With r²SCAN, we obtain for SrLaCd2Ge2 [P-3m1] a magnetic moment of 0.00 μ_B/atom.
Calculations on MnRhZn2 [Fm-3m] with r²SCAN yield a magnetic moment of 0.00 μ_B/atom.
With r²SCAN, we obtain for NaBeP [P4/nmm] a magnetic moment of 0.00 μ_B/atom.
With r²SCAN, we obtain for LaPd2P2 [I4/mmm] a magnetic moment of 0.00 μ_B/atom.
Calculations on LiMgCl3 [R-3] with r²SCAN+rVV10 yield a magnetic moment of 0.00 μ_B/atom.
Calculations on zinc tetraphosphide [P4_12_12] with r²SCAN yield a magnetic moment of 0.00 μ_B/atom.
With r²SCAN+rVV10, we obtain for LiAsF6 [R-3] a magnetic moment of 0.00 μ_B/atom.
With PBE, we obtain for NaSrSb [P-62m] a magnetic moment of 0.00 μ_B/atom.